Formula & Case & Functional & Effective coordination number of Hf & Mean bond length of Hf [Å] & Effective coordination number of Zr & Mean bond length of Zr [Å] & Effective coordination number of O & Mean bond length of O [Å] \\
\hline
monoclinic (P21/c) Hf0.5Zr0.5O2 & clamped to the polar phase's (001) plane at -3% biaxial strain, in its own lowest orientation, one quasi-random Hf16Zr16O64 cell & r2SCAN+rVV10 & 6.6 & 2.101 & 6.6 & 2.112 & 3.4 & 2.106 \\